When tetragonal CuO (P4_2/mmc) ((100) in-plane biaxial strain of +4.5%) is calculated with DFT (PBEsol), the density of electronic states g(E) within roughly 0.2 eV on either side of the Fermi level is 0.559 states/eV per atom, the mean magnitude of the group velocity on the Fermi surface is 2.996 10⁵ m/s, the elastic strain energy is 37.33 meV per atom and the average in-plane normal stress (+ tensile, − compressive) is 12.56 GPa.
We ran PET-OMAD-S (machine-learned potential) on monoclinic In7AlN8 (Pm) and found that its enthalpy of formation is -0.2 eV per atom.
When YNb (R-3m) is calculated with DFT (PBEsol), the enthalpy of formation is 0.5 eV per atom.
Experimentally, unstrained CsPbF3 (Pm-3m) has a density of 6 g/cm³. We ran DFT (PBE) on cubic CsPbF3 (Pm-3m) (-1% biaxial strain in the (001) plane) and found that its crystal density is 5.706 g cm⁻³, its mean NN distance is 2.631 angstrom, its shortest bond length from F to its first coordination sphere is 2.423 angstrom, its longest F–X distance (X = first-shell neighbor) is 2.460 angstrom and its out-of-plane strain normal to (001) is 0.499 %.
We ran DFT (PBE) on rhombohedral PbSiC2 (R3m) ((0001) in-plane biaxial strain of -2%) and found that its a is 3.350 angstrom, its c is 17.15 angstrom, its crystal density is 7.747 g cm⁻³, its mean NN distance is 1.967 angstrom, its shortest bond length from Si to its first coordination sphere is 1.839 angstrom and its longest Si–X distance (X = first-shell neighbor) is 2.011 angstrom.
We ran GFN1-xTB (tight binding) on trigonal CSi3 (P3m1) and found that its C44 is 50.72 GPa, its ν_H is 0.270, its calculated Vickers hardness (empirical relation) is 9.459 GPa, its longitudinal sound velocity v_l (polycrystalline) is 8.994 km s⁻¹, its transverse sound velocity v_t of the polycrystalline aggregate is 5.052 km s⁻¹ and its Debye temperature from elastic constants is 660.4 K.
We ran PET-MAD-S 1.6 (machine-learned potential) on InAuCu (Imma) (remark: without LO-TO splitting) and found that its maximum zone-center phonon frequency (no LO-TO splitting) is 249 cm^-1.
We ran WC on orthorhombic Cu5NiSn2 (Amm2) and found that its density of electronic states g(E) within roughly 0.2 eV on either side of the Fermi level is 0.399 states/eV per atom.